Calculated properties

When substitutional Mn on the Nb site in trigonal NbW3Mo2C3 in #156 (1-in-4 replacement) is calculated with PBEsol+DMFT, the maximum dynamically screened moment of a d shell in the paramagnetic state is 0.677 μB and the largest instantaneous d-shell moment m_inst is 2.151 μB.

When Si substituting for As in Tl2CuAsO4 in P21 (1 in 4) is calculated with evGW0@r2SCAN, the calculated largest Eg near the Fermi energy is 2.986 eV and the calculated gap between the highest occupied and lowest unoccupied levels is 2.986 eV.

We ran DFT-PBEsol on rhombohedral Na4InRh3Se8 in #166 (remark: doubtful) and found that its ε(0) is 18.8.

When triclinic ordered K0.25Na0.75HS in #1 is calculated with DFT-r2SCAN (remark: doubtful: it includes the strain energy of another functional's geometry), the enthalpy of mixing ΔH_mix from the Pmc21 end members KHS and NaHS is 5.107 meV per atom.

When substitutional Sn on the In site (site 1 of 3) in trigonal AuInBi in #156 (1-in-12 replacement) is calculated with MS-PBEl, the DOS within ~0.4 eV of EF is 0.383 states/eV per atom.

When substitutional Li on the Ti site (6-fold site) in Ti3C2Si MAX phase (5.56% Li substitution) is calculated with DFT-HSE06, the DOS within ~0.4 eV of EF is 0.244 states/eV per atom.

We ran DFT-r2SCAN on the neutral Pd vacancy (site 3 of 6) in tetragonal Pd15CuIn4 in #123 (40 atoms per supercell) and found that its DOS within ~0.4 eV of EF is 0.738 states/eV per atom.

When substitutional Mn on the Ti site (next to 2 Ir and 6 Ru) in orthorhombic Ti6Ru5Ir in #71 (1-in-12 replacement) is calculated with DFT-HSE06, the substitution energy is 0.71 eV.

We ran BEEF-vdW on cubic Cs2ThBr6 in #225 and found that its V/N is 43.9 Å3/atom.

We ran DFT-PBEsol on the (100) surface of Sr2Pd2Bi3 in C2/m (10.6 Å film) and found that its work function is 3.14 eV.

We ran PET-OMAD-S (machine-learned potential) on the (110) surface of AuSnBi in F-43m (4.8 Å film) and found that its surface energy is 0.39 J/m².

When Cl substituting for Se (4-fold site) in Sr2SnSe4 in Ama2 (1 in 16) is calculated with DFT-HSE06 (remark: doubtful: it includes the strain energy of another functional's geometry), the substitution energy is -0.14 eV.